Calculated properties

At the r2SCAN+rVV10 level, the band of the scissor of CH2 bonded to two C (2 modes per cell) at the reacting site after the step Ru(EtCp)2 → C14H17Ru* + H* (Ru(EtCp)2 dissociates at a C-H bond of an ethyl's CH3) on bare Ir(111) (1.0 nm² cell) (remark: not checked against measurements; the product may have lower forms) shows an integrated IR absorption intensity per cell, polarised along the surface normal of 1.7 km/mol. At the DFT-PBEsol level, the band of the antisymmetric C-H stretch of CH2 bonded to C and Si (mixed with the antisymmetric C-H stretch of CH2 bonded to two C; one mode per cell) at the reacting site after the step Si-H* + Si(nPr)Cl3 → Si-Si(nPr)Cl2* + HCl on Si(100)-(2×1):H with one H bonded to each Si of every dimer (1.2 nm² cell) (remark: not checked against measurements; the product may have lower forms) shows an integrated IR absorption intensity per cell, polarised along the surface normal of 0.8 km/mol. At the r2SCAN+rVV10 level, the band of the antisymmetric Hf-N stretch of N bonded to two C and Hf (mixed with the skeletal bend at N bonded to two C and Hf; rock of CH3 bonded to N; one mode per cell) at the reacting site after the step O-H* + Hf(NMe2)4 → O-Hf(NMe2)3* + HNMe2 on 4H-SiC(0001) passivated with one OH group per surface silicon (1.0 nm² cell) (remark: not checked against measurements; an idealized termination; the product may have lower forms; less sure, as it couples to atoms that were held) shows an integrated IR absorption intensity per cell, polarised along the surface normal of 2.9 km/mol. At the r2SCAN+rVV10 level, the band of the Mo-O stretch of O bonded to Mo (one mode per cell) at the reacting site after the step MoO2Cl2 → MoO2Cl* + Cl* on Ru(0001), with a quarter layer of O in hcp hollows (2×2) (1.0 nm² cell) (remark: not checked against measurements; the product may have lower forms) shows an integrated IR absorption intensity per cell, polarised along the surface normal of 110 km/mol. At the r2SCAN+rVV10 level, the band of the antisymmetric deformation of CH3 bonded to Si (2 modes per cell) at the reacting site after the step SiHMe3 → SiMe3* + H* on bare molybdenum (110) substrate (1.1 nm² cell) (remark: not checked against measurements; the product may have lower forms) shows an integrated IR absorption intensity per cell, polarised along the surface normal of 0.5 km/mol. According to r2SCAN+rVV10, the band of the symmetric C-H stretch of CH2 bonded to C and Zn (one mode per cell) at the reacting site after the step Hf-O-H* + ZnEt2 → Hf-O-ZnEt* + C2H6 (earlier: HfCl4 binds at O-H and loses Cl as HCl, then H2O replaces the grafted group's Cl with OH, releasing HCl (three times)) on α-cristobalite SiO2(101) with a single-silanol density of 4.9 nm⁻² (1.6 nm² cell) (remark: not checked against measurements; the product may have lower forms) has an integrated IR absorption intensity per cell, polarised along the surface normal of 8.4 km/mol. According to DFT-PBEsol, the band of the symmetric N-H stretch of hydrogen-bonded NH2 bonded to Si (one mode per cell) at the reacting site after the step N-H* + Hf(MeCp)2Me(OMe) → N-Hf(MeCp)2(OMe)* + CH4 on β-Si3N4(0001) with 6.0 NH2/nm² and 6.0 NH/nm² (1.5 nm² cell) (remark: not checked against measurements; the product may have lower forms) has an integrated IR absorption intensity per cell, polarised along the surface normal of 0.4 km/mol. At the DFT-PBEsol level, the band of the symmetric C-H stretch of CH3 bonded to C (mixed with the antisymmetric C-H stretch of CH2 bonded to two C; one mode per cell) at the reacting site after the step O-H* + Ru(EtCp)2 → O-Ru(EtCp)* + EtCpH on α-Al2O3(0001) (hydroxylated, bridging OH: 15.3 nm⁻²) (1.4 nm² cell) (remark: not checked against measurements; the product may have lower forms) shows an integrated IR absorption intensity per cell, polarised along the surface normal of 13 km/mol. According to DFT-PBEsol, the band of the bend of OH bonded to three La (the highest in wavenumber of 3 such; one mode per cell) at the reacting site after the step O-HfCl3* + H2O → O-HfCl2(OH)* + HCl (earlier: HfCl4 binds at O-H and loses Cl as HCl) on hydroxylated hexagonal La2O3(0001) at a coverage of 10.0 OH per nm² (1.2 nm² cell) (remark: not checked against measurements; one of several forms of this termination; the product may have lower forms) has an integrated IR absorption intensity per cell, polarised along the surface normal of 0.3 km/mol. According to DFT-PBEsol, the band of the symmetric C-H stretch of CH3 bonded to Si (3 modes per cell) at the reacting site after the step O-H* + SiMe3(NMe2) → O-SiMe3* + HNMe2 on Si0.5Ge0.5(100) with each dimer bearing OH at its Si end and H at its Ge end, on alternating sides from dimer to dimer along the row (1.2 nm² cell) (remark: not checked against measurements; one random arrangement of the alloy; the product may have lower forms) has an integrated IR absorption intensity per cell, polarised along the surface normal of 1.8 km/mol. According to DFT-PBEsol, the band of the rock of CH3 bonded to Si (mixed with the antisymmetric Si-C stretch of CH3 bonded to Si; the lower in wavenumber of 2 such; 2 modes per cell) at the reacting site after the step O-H* + SiMe3(NMe2) → O-SiMe3* + HNMe2 on AlN(10-10) with 1 ML OH atop surface Al and 1 ML H atop surface N (one per site) (0.9 nm² cell) (remark: not checked against measurements; the product may have lower forms; rough, from few k-points) has an absolute IR intensity A per cell (E ∥ surface, both directions summed) of 57 km/mol. At the rev-vdW-DF2 level, the band of the antisymmetric deformation of CH3 bonded to C (2 modes per cell) at the reacting site before the step O-H* + O-ZnEt* → (O)2Zn* + C2H6 (earlier: ZnEt2 binds at O-H and loses Et as C2H6) on amorphous InGaZnO4 with 6.9 OH per nm² (1.2 nm² cell) (remark: not checked against measurements; one small patch, and a learned potential made the glass) shows an integrated IR absorption intensity per cell, polarised along the surface normal of 1.2 km/mol. According to DFT-PBEsol, the band of the bend of OH bonded to two Hf (mixed with the Si-O stretch of O bonded to Hf and Si; the higher in wavenumber of 2 such; one mode per cell) at the reacting site after the step O-H* + SiMe3Cl → O-SiMe3* + HCl on hydroxylated monoclinic HfO2(-111), with 2.3 terminal OH and 2.3 bridging OH per nm² (1.3 nm² cell) (remark: not checked against measurements; the product may have lower forms; rough, from few k-points) has an absolute IR intensity A per cell (E ∥ surface, both directions summed) of 120 km/mol. At the DFT-PBEsol level, the band of the antisymmetric W-C stretch of C bonded to O, Ru and three W (one mode per cell) at the reacting site after the step Ru(dmbd)(CO)3 → Ru(dmbd)(CO)2* + CO* (dmbd = 2,3-dimethylbutadiene) on bare tungsten (110) substrate (1.1 nm² cell) (remark: not checked against measurements; the product may have lower forms) shows an integrated IR absorption intensity per cell, polarised along the surface normal of 0.0 km/mol.